First-principles data

formula; space group; case; theory; result; observed
CaMg8; I4/mmm, no. 139; Li substitutional on Mg (Li_{Mg}) (next to 1 Ca and 11 Mg), 1 of 24 replaced; PBEsol; N(E) within ~0.4 eV of EF 0.491 states/eV per atom; -
Ni3Cu2Al; C2/m; -; PBEsol; average volume per atom 11.0 Å³ per atom; -
yttrium(III) oxide (Y2O3); R-3c, no. 167; -; PBEsol; ΔEf -3.61 eV/atom; Y2O3 (Ia-3): formation enthalpy = -1906 kJ/mol, or -3.951 eV/atom (298 K)
Cu3In2; P-3m1, no. 164; -; LDA; N(E) within ~0.2 eV of EF 0.240 states/eV per atom; -